DFT results

- Mn2Ta2O7 (space group C2/m): PBEsol (remark: not the ground state; doubtful) mean electron mass 1.52 m_e